First-principles data

formula, case, functional, remark, shortest lattice parameter of the pseudocubic cell [Å], bpc (apc ≤ bpc ≤ cpc) [Å], longest pseudocubic lattice constant [Å]
"orthorhombic antipolar HfO2 (space group No. 61, Pbca) containing iron on 12.5% of its cation sites and charge-balancing oxygen vacancies on 3.12% of its O sites", "stress-free, Hf28Fe4O62 SQS supercell, one configuration", r2SCAN meta-GGA, not checked against measurements; an electronic state is unsure, 4.997, 5.034, 5.221
Sr-doped tetragonal (P42/nmc) Hf0.5Zr0.5O2 with Sr on 9.38% of cation sites and compensating vacancies on 4.69% of O sites, "stress-free, Zr15Hf14Sr3O61 SQS supercell, one configuration", DFT (PBEsol), "not checked against measurements; the tetragonal cell is distorted, and is tetragonal only on average; nearer to cubic than to tetragonal", 5.114, 5.122, 5.135